Calculated properties

Within r2SCAN+rVV10, the reaction N-H* + MoO2Cl2 → N-MoO2Cl* + HCl (first ligand exchange) on θ-TaN(0001), with a full layer of NH in the places of the next N (0.89 nm² cell) (remark: its electronic state is in doubt) is found to have a bond distance of the new Mo-N bond in the product state of 1.87 angstrom.